r2SCAN meta-GGA run on reduced-density amorphous InGaZnO4 (ρ = 5.24 g cm⁻³), In atom (bonded to 5 O; 2.72 Å from the defect) at an O vacancy holding two H (charge +2; as one H on metal and a hydroxyl; the missing O was bonded to 2 In and 2 Zn; nearest metals Zn at 1.9 Å, Zn at 2.0 Å, In at 2.3 Å, In at 2.7 Å and Ga at 3.5 Å) (remark: such values missed their lab check, which had only other elements; a learned potential made the glass) finished: ¹¹⁵In nuclear quadrupole coupling constant (C_Q) = 255 MHz, electric-field-gradient (EFG) asymmetry η = 0.80
HSE06 (partly with r2SCAN force constants) + T-matrix and Boltzmann transport run on β-SiC, Te(C), charge state +1, 1 unpaired electron, free-carrier scattering neglected (remark: the same calculation in r2SCAN missed its lab check on dopants that give free carriers; the defect's scattering is probably a little low; leaves out scattering by the defect's spin or reorientation; may not be converged in the phonon mesh) finished: kL (300 K, defect conc. 1e17 cm⁻³) = 535 W m⁻¹ K⁻¹, phonon thermal conductivity at 300 K and a defect density of 1 × 10¹⁸ cm⁻³ = 499 W m⁻¹ K⁻¹, lattice thermal conductivity κl (300 K, 1e19 defects/cm³) = 385 W m⁻¹ K⁻¹, lattice thermal conductivity (LTC) with 1 × 10^20 defects/cm^3 at T = 300 K = 182 W m⁻¹ K⁻¹
rev-vdW-DF2//r2SCAN+rVV10 run on bare β-Ga2O3(010), reaction HfCl4 → HfCl3* + Cl* (dissociative adsorption), A = 1.37 nm² per surface cell (remark: not checked against measurements) finished: adsorption energy before reaction, E(adsorbed) − E(separated) = -3.36 eV, reaction energy with the separated reactants as the zero of energy, to the product = -3.52 eV, E(product, best site found) − E(separated reactants) = -3.94 eV
r2SCAN meta-GGA run on amorphous In-Ga-Zn oxide (In:Ga:Zn = 1:1:2), O atom (neighbours In at 2.03 Å (which has 4 O), Zn at 2.13 Å (4 O), Zn at 2.13 Å (4 O), In at 2.44 Å (6 O); 2.6 Å from the defect) at an O vacancy holding one H (charge +1; as H on metal; the missing O was bonded to 3 In and 1 Zn; nearest metals Zn at 1.9 Å, In at 2.2 Å, In at 2.3 Å, In at 2.7 Å and Zn at 3.6 Å) (remark: such values missed their lab check; a learned potential made the glass; includes a lasting rearrangement of the glass) finished: ¹⁷O quadrupolar coupling constant C_Q = -3.45 MHz, electric-field-gradient (EFG) asymmetry η = 0.36
r2SCAN+rVV10//rev-vdW-DF2 run on CNH(a) → CN(a) + H(a) on the Si-terminated (10-12) face of TaSi2 (remark: not checked against measurements; the surface itself rearranges) finished: reaction energy with each species adsorbed separately = 0.23 eV
rev-vdW-DF2 run on bare W(110), ordered monolayer of the phosphonic acid C12H27O3P (R-PO(OH)2 → RPO3H* + ½ H2, R = dodecyl), 3.54 molecules per nm², 1 per cell (remark: this kind of calculation missed its lab check) finished: adlayer thickness from the outermost atom of the uncoated surface to that of the adsorbates, disregarding hydrogen = 13.1 Å
GGA-PBEsol run on polar o-Hf0.5Zr0.5O2 with 6.25% of the cations replaced by Ce, film orientation (111), biaxial strain +2%, one Hf15Zr15Ce2O64 SQS, switching path: uniform, via tetragonal (remark: the same calculation in r2SCAN+rVV10 missed its lab check; the tetragonal structure is distorted; real films switch at far lower fields) finished: intrinsic coercive field for forward switching, from the steepest slope of the energy path = 9.4 MV/cm, intrinsic Ec from the steepest slope of the path (backward) = 8.8 MV/cm
CCSD(T)//PBE0-D3(BJ) run on gas-phase reaction GaH2(NEtMe) → GaH2 + NEtMe (remark: not checked against measurements) finished: bond dissociation enthalpy at 298 K = 348.3 kJ mol⁻¹